Computed values

- monoclinic hafnia (P2₁/c, no. 14), carbon in an interstitial position (Cᵢ), net spin 1 μB at charge +3 and 0 μB at charge +2, in a metastable form at charge +3: HISS (remark: one charge is never the lowest (negative U); such barriers missed their lab check, and real ones can be far lower) classical electron capture barrier at charge +3 from the configuration coordinate diagram 1.69 eV, electron capture barrier from Marcus theory (initial charge state +3) 2.02 eV
- beta-silicon nitride, osmium incorporated on the silicon sublattice (OsSi), net spin 2 μB at charge -4 and 1 μB at charge -5, in a metastable form at charge -4: DD-r2SCAN (remark: one charge is never the lowest (negative U); an unsure charge correction; from an extrapolated curve; such barriers missed their lab check, and real ones can be far lower) classical electron capture barrier at charge -4 from the configuration coordinate diagram 0.62 eV